Calculated properties

CrMoC2 (P-6m2) by HSE => calculated VBM–CBM gap 0.00 eV